r2SCAN predicts that the point defect Li(C) in 3C-SiC (+1 charge state with 2 unpaired electrons, Li displaced to an interstitial-like position next to a vacancy) has a length of each of the 2 shortest Li–C contacts, counting neighbors of Li and of its unrelaxed position of 1.97 angstrom, a d(Li–C) for the 3rd closest C neighboring Li or its starting site of 1.98 angstrom, a length of each of the 2 shortest Li–Si contacts, counting neighbors of Li and of its unrelaxed position of 2.23 angstrom, a d(Li–Si) for the 3rd closest Si neighboring Li or its starting site of 2.26 angstrom, a lithium–silicon separation for the 4th to 5th nearest Si atoms in the combined coordination environment of Li and its original site of 2.38 angstrom and a Li–Si distance (6th nearest Si among the neighbors of Li and of its original site) of 2.39 angstrom.